First-principles data

At the PBEsol ΔSCF on r²SCAN+rVV10 geometries level, a surface Ga atom (bonded to 3 N, and to I of the adsorbate; 0.1 Å below the adsorbate-free surface's top heavy atom) beside reacted SiH2I2 (split into H2ISi (on Ga and N) and I (on Ga)) on clean GaN(101̄0) (coverage 1.01 per nm²) (remark: its lab check passed, but had no case like this; its calibration, in a metal, may not carry over; other products may be lower) shows a Ga 2p3/2 core ionization energy (relative to the vacuum level of the surface with no adsorbate, calibrated using one experimental peak) of 1121.76 eV.
According to r²SCAN ΔSCF on r²SCAN+rVV10 geometries, a surface Ga atom (bonded to 2 O and 2 F, and to 2 Cl of the adsorbate; 0.9 Å below the adsorbate-free surface's top heavy atom) beside reacted HfCl4 (split into Cl3Hf (on F and Ga) and Cl (on Ga)) on fluorinated β-Ga₂O₃(010) with 2.9 terminal F and 8.7 μ-F per nm² (coverage 0.73 per nm²) (remark: its lab check passed, but had no case like this; the surface is metastable, as it has a lower form; its calibration, in a metal, may not carry over; other products may be lower) has a Ga 2p3/2 core ionization energy (relative to the vacuum level of the surface with no adsorbate, calibrated using one experimental peak) of 1125.38 eV.